Calculated properties

## tetragonal Ba$_{2}$TiSnO$_{6}$ (P4/mmm, No. 123), (100) plane strained biaxially by -1.6%
HSE06 results
remark: doubtful: it includes the strain energy of another functional's geometry
strain-induced change in total energy: -3.275 meV/atom

## orthorhombic ordered Hf$_{0.25}$Zr$_{0.75}$O$_{2}$ (Pmm2, No. 25), (100) plane strained biaxially by -2%
PBEsol results
strain-induced change in total energy: 9.397 meV/atom
⟨σ$_{∥}$⟩ (tension positive): -6.746 GPa

## tetragonal ordered Ba$_{0.5}$Sr$_{0.5}$HfO$_{3}$ (P4/mmm, No. 123), (001) plane strained biaxially by +3%
r2SCAN+rVV10 results
strain-induced change in total energy: 29.18 meV/atom
⟨σ$_{∥}$⟩ (tension positive): 10.66 GPa

## cubic SrCaHfAlO$_{6}$ (F$\bar{4}$3m, No. 216), (001) plane strained biaxially by -1.5%
MACE-MPA-0 (machine-learned potential) results
strain-induced change in total energy: 5.237 meV/atom
⟨σ$_{∥}$⟩ (tension positive): -4.644 GPa

## orthorhombic ordered WGe$_{0.5}$Si$_{1.5}$ (Amm2, No. 38), uniaxial strain ∥ [100]: +1%
PBE results
strain-induced change in total energy: 1.749 meV/atom
uniaxial stress (tension positive): 4.056 GPa

## triclinic CuMnO$_{2}$ (P$\bar{1}$, No. 2), (100) plane strained biaxially by +1.2%
PET-OMat-S (machine-learned potential) results
strain-induced change in total energy: 2.812 meV/atom
⟨σ$_{∥}$⟩ (tension positive): 3.128 GPa

## geikielite (MgTiO$_{3}$) (R$\bar{3}$, No. 148), uniaxial strain ∥ [11$\bar{2}$0]: -2%
PET-OMat-S (machine-learned potential) results
strain-induced change in total energy: 3.139 meV/atom
uniaxial stress (tension positive): -4.658 GPa

## orthorhombic ordered Ge$_{0.375}$Si$_{0.625}$ (Pmm2, No. 25), (001) in-plane biaxial strain of +3%, no out-of-plane cell relaxation
r2SCAN results
strain-induced change in total energy: 23.31 meV/atom
⟨σ$_{∥}$⟩ (tension positive): 5.547 GPa

## zinc-blende GaAs (F-43m), -0.75% biaxial strain in the (001) plane
rSCAN results
strain-induced change in total energy: 1.037 meV/atom
⟨σ$_{∥}$⟩ (tension positive): -0.964 GPa

## cubic InAs (F$\bar{4}$3m, No. 216), (110) plane strained biaxially by +2%
GFN1-xTB (tight binding) results
strain-induced change in total energy: 5.034 meV/atom
⟨σ$_{∥}$⟩ (tension positive): 1.467 GPa

## L10 FeNi, (001) plane strained biaxially by -2%
PET-OMat-S (machine-learned potential) results
strain-induced change in total energy: 6.698 meV/atom
⟨σ$_{∥}$⟩ (tension positive): -5.094 GPa

## monoclinic TiMo$_{7}$ (P2/m, No. 10), sheared by +5.4% between the [100] and [010] axes
EAM (force field) results
strain-induced change in total energy: 15.76 meV/atom
shear stress σ$_{s}$: 5.834 GPa